First-principles data

| crystal | space group | method | calculated lowest direct bandgap [eV] |
|---|---|---|---|
| barium zirconium oxide Ba3ZrO5 | C2/c, #15 | DFT (r2SCAN) | 3.27 |